LAK on r2SCAN geometries run on amorphous InGaZnO4, O atom (bonded to 2 In and 1 Ga; 3.07 Å from the defect) at an O vacancy (charge 0; the missing O was bonded to 1 In, 1 Ga and 1 Zn; nearest metals In at 1.6 Å, Ga at 1.7 Å, Zn at 2.2 Å, Zn at 3.0 Å and Ga at 3.6 Å) (remark: such values missed their lab check; a learned potential made the glass) finished: electric quadrupole coupling constant C_Q of the O-17 nucleus = 4.51 MHz